Calculated properties

| Compound | Case | Functional | Remark | Shortest Ru-Cu distance [Å] | Bader charge of the Ru solute [e] | Expansion normal to the boundary, relative to the clean one [Å] |
|---|---|---|---|---|---|---|
| Ru-decorated Σ7 twist boundary on (111) in face-centered cubic Cu | on Cu sites, solute coverage 2.58 atoms/nm² | r2SCAN | the solute's site lies off the boundary plane; the solute changed the boundary's structure | 2.54 | -0.24 | 0.03 |